Q: What does r2SCAN+rVV10 give for the perovskite compound SrTiO3 (Cc phase under +0.5% (111) epitaxial strain) (remark: not checked against measurements; its symmetry isn't settled)?
A: The mean bond length of Sr is 2.748 Å, the shortest bond of Sr is 2.633 Å, the effective coordination number of Sr is 11.6, the largest displacement of Sr from its ideal site is 0.06 Å, the mean bond length of Ti is 1.950 Å and the shortest bond of Ti is 1.907 Å.